{"compound": "rhombohedral CuAlSe2", "space_group": "No. 160", "method": "r²SCAN+rVV10", "density of states within about 0.2 eV of the Fermi level [states/eV per atom]": 0.057}